DFT results

With PBEsol, we obtain for Hg<sub>5</sub>Cu in P4/mmm, tetragonal (remark: without LO-TO splitting) a highest zone-center phonon frequency of 138 cm⁻¹.

Calculations on Ba2Ca2O2SeTe in P3m1 with SOGGA yield a calculated smallest direct gap of 2.030 eV.